Simulation summary

crystal & case & theory & remark & result \\
\hline
a-In–Ga–Zn–O with cation ratio In:Ga:Zn = 3:2:1 & O atom (bonded to 4 In; 3.71 Å from the defect) at an O vacancy holding one H (charge -1; as H on metal; the missing O was bonded to 2 In and 2 Ga; nearest metals Ga at 2.0 Å, In at 2.1 Å, In at 2.2 Å, Ga at 2.2 Å and In at 3.5 Å) & DFT (r2SCAN) & not checked against measurements; a learned potential made the glass; metals trap two of the electrons, and in HSE06 such forms are almost never as stable as charge +1; without the cell's charged background, about 0.2 eV higher per unit of positive charge; with the core hole its sign may differ & initial-state ΔBE(O 1s) vs. the O mean in the defect-free film -0.38 eV; ΔE$_B$(O 1s, initial state) with respect to the same site in the defect-free cell -0.06 eV \\
a-In–Ga–Zn–O with cation ratio In:Ga:Zn = 4:1:1 & O atom (bonded to 2 In and 1 Ga; 3.31 Å from the defect) at an O vacancy holding one H (charge -1; as H on metal; the missing O was bonded to 4 In; nearest metals Ga at 1.7 Å, In at 1.7 Å, In at 1.8 Å, In at 3.2 Å and Zn at 3.6 Å) & DFT (r2SCAN) & not checked against measurements; a learned potential made the glass; it may ionize in a larger cell; metals trap two of the electrons, and in HSE06 such forms are almost never as stable as charge +1; without the cell's charged background, about 0.2 eV higher per unit of positive charge; with the core hole its sign may differ & initial-state ΔBE(O 1s) vs. the O mean in the defect-free film 0.11 eV; ΔE$_B$(O 1s, initial state) with respect to the same site in the defect-free cell -0.06 eV \\
am-In$_2$O$_3$ & O atom (bonded to 3 In; 3.09 Å from the defect) at interstitial H (charge +1; as a hydroxyl; nearest metals In at 2.5 Å, In at 2.6 Å, In at 2.9 Å, In at 3.1 Å and In at 3.3 Å) & DFT (r2SCAN) & not checked against measurements; a learned potential made the glass; the structure isn't a minimum in HSE06; without the cell's charged background, about 0.2 eV higher per unit of positive charge; with the core hole its sign may differ & initial-state ΔBE(O 1s) vs. the O mean in the defect-free film -0.31 eV; ΔE$_B$(O 1s, initial state) with respect to the same site in the defect-free cell 0.01 eV \\
amorphous In-Zn oxide (In:Zn = 1:3) & O atom (bonded to 1 In and 3 Zn; 2.82 Å from the defect) at interstitial H (charge -1; as a hydroxyl; nearest metals In at 2.4 Å, Zn at 2.5 Å, Zn at 2.6 Å, Zn at 2.8 Å and Zn at 2.9 Å) & DFT (r2SCAN) & not checked against measurements; a learned potential made the glass; it may ionize in a larger cell; metals trap two of the electrons, and in HSE06 such forms are almost never as stable as charge +1; includes a lasting rearrangement of the glass; without the cell's charged background, about 0.2 eV higher per unit of positive charge; with the core hole its sign may differ & initial-state ΔBE(O 1s) vs. the O mean in the defect-free film -0.30 eV; ΔE$_B$(O 1s, initial state) with respect to the same site in the defect-free cell 0.12 eV \\
a-In–Ga–Zn–O with cation ratio In:Ga:Zn = 2:1:1 & O atom (neighbours In at 2.05 Å (which has 5 O), In at 2.12 Å (5 O), In at 2.13 Å (6 O)), defect-free, quenched sample 6 & DFT (r2SCAN) & not checked against measurements; a learned potential made the glass & initial-state ΔBE(O 1s) vs. the O mean in the defect-free film -0.16 eV \\
amorphous InGaZnO4 (cooled at 270 K/ps) & O atom (bonded to 3 Ga; 2.78 Å from the defect) at an O vacancy holding one H (charge +1; as H on metal; the missing O was bonded to 1 In, 1 Ga and 2 Zn; nearest metals Ga at 1.9 Å, In at 2.2 Å, Zn at 2.3 Å, Zn at 2.5 Å and Zn at 3.6 Å) & DFT (r2SCAN) & not checked against measurements; a learned potential made the glass; includes a lasting rearrangement of the glass; without the cell's charged background, about 0.2 eV higher per unit of positive charge; with the core hole its sign may differ & initial-state ΔBE(O 1s) vs. the O mean in the defect-free film -0.23 eV; ΔE$_B$(O 1s, initial state) with respect to the same site in the defect-free cell -0.30 eV \\
a-In–Ga–Zn–O with cation ratio In:Ga:Zn = 2:3:1 & O atom (neighbours Ga at 1.83 Å (which has 4 O), Zn at 1.95 Å (4 O), Zn at 1.98 Å (4 O); 2.85 Å from the defect) at an O vacancy holding one H (charge -1; as H on metal; the missing O was bonded to 1 In, 2 Ga and 1 Zn; nearest metals Zn at 1.5 Å, Ga at 1.8 Å, Ga at 2.1 Å, Zn at 2.6 Å and In at 3.6 Å) & DFT (r2SCAN) & not checked against measurements; a learned potential made the glass; metals trap two of the electrons, and in HSE06 such forms are almost never as stable as charge +1; without the cell's charged background, about 0.2 eV higher per unit of positive charge; with the core hole its sign may differ & initial-state ΔBE(O 1s) vs. the O mean in the defect-free film -0.34 eV; ΔE$_B$(O 1s, initial state) with respect to the same site in the defect-free cell -0.96 eV \\
a-In-Ga-O (cation ratio In:Ga = 1:2) & O atom (neighbours Ga at 1.81 Å (which has 4 O), Ga at 1.91 Å (4 O), In at 2.14 Å (5 O); 2.56 Å from the defect) at an O vacancy holding one H (charge +1; as H on metal; the missing O was bonded to 1 In and 2 Ga; nearest metals Ga at 1.9 Å, Ga at 2.0 Å, In at 2.3 Å, In at 3.3 Å and Ga at 3.5 Å) & DFT (r2SCAN) & not checked against measurements; a learned potential made the glass; without the cell's charged background, about 0.2 eV higher per unit of positive charge; with the core hole its sign may differ & initial-state ΔBE(O 1s) vs. the O mean in the defect-free film 0.27 eV; ΔE$_B$(O 1s, initial state) with respect to the same site in the defect-free cell 0.48 eV \\
amorphous In-Ga-Zn oxide (In:Ga:Zn = 1:1:2) & O atom (bonded to 1 In, 1 Ga and 1 Zn; to 2 In and 1 Ga without the defect; 2.94 Å from the defect) at an O vacancy holding one H (charge -1; as H on metal; the missing O was bonded to 3 In and 1 Zn; nearest metals Zn at 1.9 Å, In at 2.2 Å, In at 2.6 Å, In at 3.1 Å and Zn at 3.7 Å) & DFT (r2SCAN) & not checked against measurements; a learned potential made the glass; metals trap two of the electrons, and in HSE06 such forms are almost never as stable as charge +1; includes a lasting rearrangement of the glass; without the cell's charged background, about 0.2 eV higher per unit of positive charge; with the core hole its sign may differ & initial-state ΔBE(O 1s) vs. the O mean in the defect-free film 0.00 eV; ΔE$_B$(O 1s, initial state) with respect to the same site in the defect-free cell -0.29 eV \\
a-In–Ga–Zn–O with cation ratio In:Ga:Zn = 10:1:1 & O atom (bonded to 3 In; 3.99 Å from the defect) at interstitial H (charge -1; as a hydroxyl; nearest metals In at 2.5 Å, In at 2.6 Å, In at 2.8 Å, In at 2.8 Å and Zn at 3.4 Å) & DFT (r2SCAN) & not checked against measurements; a learned potential made the glass; it may ionize in a larger cell; metals trap two of the electrons, and in HSE06 such forms are almost never as stable as charge +1; without the cell's charged background, about 0.2 eV higher per unit of positive charge; with the core hole its sign may differ & initial-state ΔBE(O 1s) vs. the O mean in the defect-free film 0.13 eV; ΔE$_B$(O 1s, initial state) with respect to the same site in the defect-free cell 0.13 eV \\
a-In–Ga–Zn–O with cation ratio In:Ga:Zn = 1:4:1 & O atom (of a hydroxyl; neighbours Ga at 1.94 Å (which has 4 O), Zn at 2.04 Å (4 O); H at 0.970 Å; 0.97 Å from the defect) at interstitial H (charge +1; as a hydroxyl; nearest metals Ga at 2.5 Å, Zn at 2.5 Å, In at 3.0 Å, Ga at 3.4 Å and In at 3.4 Å) & DFT (r2SCAN) & not checked against measurements; a learned potential made the glass; without the cell's charged background, about 0.2 eV higher per unit of positive charge; with the core hole its sign may differ & initial-state ΔBE(O 1s) vs. the O mean in the defect-free film 1.17 eV; ΔE$_B$(O 1s, initial state) with respect to the same site in the defect-free cell 1.48 eV \\
amorphous In-Ga-Zn oxide (In:Ga:Zn = 1:3:2) & O atom (bonded to 3 In and 1 Ga; 3.72 Å from the defect) at an O vacancy holding two H (charge +2; as one H on metal and a hydroxyl; the missing O was bonded to 2 Ga and 1 Zn; nearest metals Ga at 1.7 Å, Zn at 1.9 Å, Ga at 2.5 Å, Ga at 3.1 Å and In at 3.5 Å) & DFT (r2SCAN) & not checked against measurements; a learned potential made the glass; without the cell's charged background, about 0.2 eV higher per unit of positive charge; with the core hole its sign may differ & initial-state ΔBE(O 1s) vs. the O mean in the defect-free film 0.14 eV; ΔE$_B$(O 1s, initial state) with respect to the same site in the defect-free cell 0.41 eV \\